Q: What does r2SCAN+rVV10 give for the (111) surface of In4Ga3P3Se6 in F222?
A: The surface energy γ is 0.67 J m⁻².

Q: What does GGA-PBEsol give for the (001) surface of BaNiSi2O6 in I4/mmm (no spin) (remark: may be polar)?
A: The surface energy γ is 1.37 J m⁻².

Task: estimate the r2SCAN+rVV10 result for a (211) slab of Cs2CaTe2 in Ibam.
Answer: surface energy γ 0.30 J m⁻²

Q: What does r2SCAN+rVV10 give for a (0001) slab of Na6Cd2O2(O2)3 in R3m (remark: may be polar)?
A: The surface energy γ is 0.80 J m⁻².

Task: estimate the r²SCAN result for the (100) surface of RhPdSn in Pnma.
Answer: surface energy γ 1.29 J m⁻²

Q: What does r²SCAN give for a (105) slab of ThCr2Si2-type LaNi2As2 (non-spin-polarized)?
A: The surface energy γ is 0.83 J m⁻².

Task: estimate the r²SCAN result for the (211) surface of Ca2Ru2O7 in Fd-3m (remark: may be polar).
Answer: surface energy γ 1.43 J m⁻²

Task: estimate the r2SCAN+U result for the (112) surface of SrYCuFeO5 in P4/nmm.
Answer: surface energy γ 0.99 J m⁻²

Q: What does r²SCAN give for a (100) slab of Cu5AuSnGe in Pmm2?
A: The surface energy γ is 0.86 J m⁻².

Task: estimate the r²SCAN result for the (101) surface of K6OSe2 in Cmce.
Answer: surface energy γ 0.27 J m⁻²

Q: What does r²SCAN give for a (01-15) slab of CdGaAsS in R3m (remark: may be polar)?
A: The surface energy γ is 0.79 J m⁻².

Q: What does r²SCAN give for a (201) slab of KBaAuTe in P4/nmm?
A: The surface energy γ is 0.33 J m⁻².